Computed values

| Compound | Symmetry | Method | Plasma frequency [eV] | Rms Fermi velocity [×10⁵ m/s] | Resistivity times mean free path [×10⁻¹⁶ Ω m²] | Lowest plasma frequency [eV] | Highest plasma frequency [eV] | Resistivity times mean free path along best axis [×10⁻¹⁶ Ω m²] |
|---|---|---|---|---|---|---|---|---|
| La<sub>2</sub>YPt<sub>3</sub>Ge<sub>4</sub> | #115 | DFT-r2SCAN | 3.38 | 5.03 | 23.6 | 1.52 | 3.99 | 17.3 |
| Ru4AgGa5 | P4/mmm | DFT-r2SCAN | 5.25 | 4.78 | 10.9 | 3.38 | 5.97 | 8.35 |
| CuTiSn<sub>2</sub>S<sub>5</sub> | #36 | r2SCAN+rVV10 | 1.49 | 3.51 | 79.4 | 0.72 | 2.18 | 38.1 |
| Ta5Mn | C2/m | DFT-r2SCAN | 5.81 | 4.86 | 7.55 | 4.36 | 6.63 | 5.72 |